{"formula": "4H-SiC with SiO2 films on its polar faces (model 4)", "case": "C dangling bond (backed by three C, a C on a Si site of the top layer) with P in place of the C (charge +1; spin moment 1 μB; 0.8 Å into the 4H-SiC from the interface at the Si face (0001) of 4H-SiC; nearest its centre are P at 0.0 Å, C at 1.8 Å and C at 1.8 Å) in a stack", "xc": "PBEsol on HSE06 geometries", "remark": "atoms' shifts narrowly missed their lab check; one small model of the interface", "mean initial-state C 1s core-level shift (CLS) in binding energy due to the defect for 3 atoms at 1.8 Å from its centre [eV]": 0.75, "mean initial-state Si 2p core-level shift (CLS) in binding energy due to the defect for 3 atoms at 3.0 Å from its centre [eV]": 0.70, "initial-state C 1s binding energy shift due to the defect, for a single atom 3.1 Å from the defect centre [eV]": 0.67, "mean initial-state Si 2p core-level shift (CLS) in binding energy due to the defect for 6 atoms at 3.1 Å from its centre [eV]": 0.54, "mean initial-state O 1s core-level shift (CLS) in binding energy due to the defect for 2 atoms at 3.4 Å from its centre [eV]": 0.47, "initial-state O 1s binding energy shift due to the defect, for a single atom 3.5 Å from the defect centre [eV]": 0.44}